Calculated properties

HfSn2GeO8 (P-4m2, No. 115), S-for-O substitution (S_{O}) (next to 1 Hf and 2 Sn), substitution level 1/16 / r2SCAN / cell length a 3.892 Å / c-axis lattice parameter 10.97 Å / doped-site bond distance d_avg, averaged over the 3 nearest neighbours 2.397 Å / relative variation of the volume per atom 6.898 %